| crystal | symmetry | case | method | remark | result |
|---|---|---|---|---|---|
| α-CaF₂ | - | yttrium dopant on a calcium site adjacent to a missing calcium atom, in its lowest form at each charge | HSEsol | not checked against measurements | lowest principal value of the elastic dipole tensor for q = -1, E_F = E_VBM (positive = expansive) 5.7 eV; intermediate principal component of the defect elastic dipole in charge state -1, Fermi energy at the valence-band maximum, positive for a defect that expands the host 5.9 eV; largest elastic dipole eigenvalue at charge -1, Fermi energy at the valence-band maximum (positive if the lattice expands) 6.3 eV |
| elementary step SiH₃N(CH₃)₂* → SiH₂N(CH₃)₂* + H* on CoSi₂(111) (Si termination) with acac pre-adsorbed at 3.4 per nm² | - | 1.49 nm² cell, acac: acetylacetonate | rev-vdW-DF2 | the layer has a lower arrangement that the search missed; the surface itself rearranges; counts from the reactant's rearranged layer; the top may be too high, as its layer is in a higher form than the reactant's | transition-state Si–H bond length for the bond being broken 2.81 angstrom; magnitude of the TS imaginary frequency with the slab atoms held fixed 742 cm^-1; Bader charge on the adsorbate in the transition state (net) -0.58 e; ZPE correction to E_a,fwd 0.01 eV |
| H abstraction from BH₃* forming BH₂* and H* on Rh(211) functionalized with 1.7 acac per nm² | - | 1.78 nm² cell, acac: acetylacetonate | RPBE//rev-vdW-DF2 | - | activation barrier relative to the adsorbed reactant 0.21 eV |
| the reaction HfF4* + H* → HfF3* + HF* on Si-terminated HfSi(210) (axes b < c < a) | - | - | optB88-vdW//rev-vdW-DF2 | this method puts whole depositions too far uphill | reaction energy at infinite separation of the adsorbed species 1.87 eV |
| alpha-GaN | - | interstitial molybdenum, charge +1, spin 1/2, about C3v symmetry, nucleus: Ga with 4 N at 1.92 to 2.00 Å and 1 Mo at 2.69 Å, 2.69 Å from the atom with the most spin, mean of 3 alike | DD-PBE0 on HSE06 geometries | the sign means little, as η is near 1 | ⁶⁹Ga quadrupole coupling constant -15.2 MHz |
| InGaZnO4 | P2/m | Rh on Ga's site, Ga and Zn ordered in rows, charge -1, spin 1/2, about Cs symmetry, nucleus: O with 2 Zn at 1.92 Å, 1 Ga at 1.96 Å and 1 Rh at 2.25 Å, 2.25 Å from the atom with the most spin | PBEsol on HSE06 geometries | - | ¹⁷O isotropic hyperfine coupling constant -73.7 MHz; axial component of the ¹⁷O hyperfine tensor, (A∥ − A_iso)/2 -17.6 MHz; quadrupolar coupling constant χ of oxygen-17 -1.11 MHz; integrated spin magnetization in the atom's Voronoi volume 0.120 electrons |
| HfO2 | Pca21 | Sc on Hf's site next to Si on Hf's site, charge 0, spin 1/2, about C1 symmetry, nucleus: Hf with 7 O at 2.03 to 2.29 Å, 4.77 Å from the atom with the most spin | r²SCAN on HSE06 geometries | a lower, rearranged state exists; the electron may be partly the host's own | integrated spin magnetization in the atom's Voronoi volume 0.000 electrons |
| clean GaP(001)-(2×4) mixed-dimer reconstruction | - | reaction AsH2C(CH3)3(g) → AsHC(CH3)3* + H* (dissociative adsorption; AsHC(CH3)3 goes to the Ga atom and H to the P atom) at the two atoms of one dimer (bare Ga and bare P), 2.36 nm² cell | r²SCAN+rVV10 | - | TS bond length of the new As-Ga bond 2.48 angstrom; TS bond length of the new H-P bond 1.84 angstrom; TS bond length of the scissile As-H bond 1.74 angstrom; saddle-point imaginary-mode frequency (lower bound) 838 cm^-1 |